In (indium), film, in (001) orientation,, about 14 Å thick, with Al for the outermost In; DFT-PBE; electron work function: 4.27 eV
Fe2 Mn1 Ni2 [I4mm, tetragonal]; MACE-MPA-0 (machine-learned potential); bulk modulus B<sub>0</sub>: 129 GPa
As2 In3 P1(11-20) [P3m1, trigonal], 4.2 Å film; DFT-PBEsol; CBM depth below vacuum: 3.62 eV
Zr5AuSn3 [P63/mcm]; r2SCAN+rVV10+SOC; density of states within about 0.4 eV of the Fermi energy: 0.696 states/eV per atom
Mn1 Si4 V1(100) [C2/m, monoclinic], 3.8 Å film; MACE-MPA-0 (machine-learned potential); surface energy: 1.77 J m⁻²
Al3 Ni1 Pt1 Ti1(010) [Amm2, orthorhombic], 3.9 Å film; DFT (r2SCAN) (remark: doubtful: it includes the strain energy of another functional's geometry); surface energy: 1.78 J m⁻²
orthorhombic ruthenium diboride; DFT-PBE; density of states within about 0.4 eV of the Fermi energy: 0.240 states/eV per atom
CoAl (cobalt aluminide) [R-3m, rhombohedral], (10-10) surface plane, 3.9 Å film; DFT-PBEsol; surface energy: 1.95 J m⁻²